DFT results

crystal; system; functional; remark; log10 of the site-normalized net reaction rate in s⁻¹ at 150 °C, with competing channels neglected; log10 of the site-normalized net reaction rate in s⁻¹ at 250 °C, with competing channels neglected; log10 of the site-normalized net reaction rate in s⁻¹ at 350 °C, with competing channels neglected; log10 of the site-normalized net reaction rate in s⁻¹ at 450 °C, with competing channels neglected
bare TiN(100); "reaction Hf(MeCp)2Me2 → C14H19Hf* + H* (by C-H scission, with the H going to the surface's N; Hf(MeCp)2Me2 = dimethylbis(methylcyclopentadienyl)hafnium), 1.78 nm² cell, gas at 10 Pa"; transition-state theory on rev-vdW-DF2//r²SCAN+rVV10; "this method missed its lab check on sticking probabilities; the product can fall back, so it assumes a further step that takes 1 s; with estimated vibrations"; -16.2; -16.1; -16.0; -15.9
amorphous HfO2 film surface with an areal OH density of 6.7/nm²; "reaction C2F3O2* + H2O → CF3COOH + OH* at a full inhibitor layer of CF3COOH (bound by CF3COOH + OH* → C2O2F3* + H2O; 4.2 per nm²), 1.19 nm² cell, gas at 10 Pa"; transition-state theory on optB88-vdW//r²SCAN+rVV10; "r2SCAN+rVV10 missed its lab check on layers' densities and losses; a higher saddle may lie on the way; an upper limit; one patch of a glass that a learned potential made; the loss may only thin the layer"; -6.8; -3.7; -2.9; -2.4